Measurements on BaO (Fm-3m) find a shear modulus of 36 GPa (298 K). With r²SCAN, we obtain for B1 BaO a shear modulus of 37 GPa and a Young's modulus of 96 GPa.
With r²SCAN, we obtain for Ti$_{2}$NbAl$_{5}$ [I4/mmm] a shear modulus of 83 GPa and a Young's modulus of 204 GPa.
With r²SCAN, we obtain for Sr3Mn2O7 [I4/mmm] a shear modulus of 95 GPa and a Young's modulus of 237 GPa.
With r²SCAN, we obtain for Ag$_{3}$Cu$_{3}$P$_{2}$S$_{8}$ [P1] a shear modulus of 23 GPa and a Young's modulus of 61 GPa.
With r²SCAN, we obtain for TaMnPt$_{6}$ [P4/mmm] a shear modulus of 102 GPa and a Young's modulus of 270 GPa.
With r²SCAN, we obtain for B2 PdAl [Pm$\bar{3}$m] a shear modulus of 60 GPa and a Young's modulus of 161 GPa.
Calculations on Sr$_{2}$Ca$_{2}$As$_{2}$O [I4/mmm] with r2SCAN+rVV10 yield a shear modulus of 44 GPa and a Young's modulus of 106 GPa.
With r²SCAN, we obtain for NaAlO$_{2}$ [Pna2$_{1}$] a shear modulus of 47 GPa and a Young's modulus of 119 GPa.
Calculations on Ga2VO4 [Imma] with r2SCAN+U+rVV10 yield a shear modulus of 83 GPa and a Young's modulus of 218 GPa.
Calculations on LaNiGa [P21/c] with r²SCAN yield a shear modulus of 25 GPa and a Young's modulus of 66 GPa.
With r2SCAN+rVV10, we obtain for Sn$_{3}$Se$_{4}$ [R$\bar{3}$m] a shear modulus of 14 GPa and a Young's modulus of 38 GPa.
Calculations on ZnGaON [Pmc2$_{1}$] with r²SCAN yield a shear modulus of 66 GPa and a Young's modulus of 175 GPa.
Calculations on LiMnO$_{4}$ [P2$_{1}$/c] (ISPIN = 1) with r2SCAN+rVV10 yield a shear modulus of 19.8 GPa and a Young's modulus of 50.8 GPa.
Calculations on Ca7CuPt2O12 [C2] with r2SCAN+rVV10 yield a shear modulus of 58 GPa and a Young's modulus of 151 GPa.
With r²SCAN, we obtain for Heusler Fe$_{2}$VAl a shear modulus of 164 GPa and a Young's modulus of 401 GPa.
With r2SCAN+U, we obtain for orthorhombic Li$_{3}$VF$_{6}$ a shear modulus of 29 GPa and a Young's modulus of 74 GPa.
Calculations on CrGe [P2$_{1}$3] with r²SCAN yield a shear modulus of 71 GPa and a Young's modulus of 161 GPa.
Calculations on ZnGa$_{2}$S$_{4}$ [P$\bar{4}$2m] with r²SCAN yield a shear modulus of 35 GPa and a Young's modulus of 87 GPa.
With r²SCAN, we obtain for Ca2BN2Cl [Pnma] a shear modulus of 27.7 GPa and a Young's modulus of 73 GPa.
With r²SCAN, we obtain for NiCrTiS4 [Imma] a shear modulus of 44 GPa and a Young's modulus of 114 GPa.
Calculations on Co$_{8}$N [Fm$\bar{3}$m] with r²SCAN yield a shear modulus of 100 GPa and a Young's modulus of 261 GPa.
With r²SCAN, we obtain for ThRuSi$_{3}$ [I4mm] a shear modulus of 71 GPa and a Young's modulus of 182 GPa.
With r²SCAN, we obtain for FeCo$_{4}$Al$_{3}$ [P4/mmm] a shear modulus of 127 GPa and a Young's modulus of 313 GPa.
Calculations on DyAl3 [P63/mmc] with r²SCAN yield a shear modulus of 67.3 GPa and a Young's modulus of 158 GPa.